Task: estimate the r2SCAN+rVV10 with HSE06 band edges result for substitutional Nb on the Mo site in 3R-molybdenum diselenide (growth conditions giving the lowest defect formation energy).
Answer: midgap formation energy -0.37 eV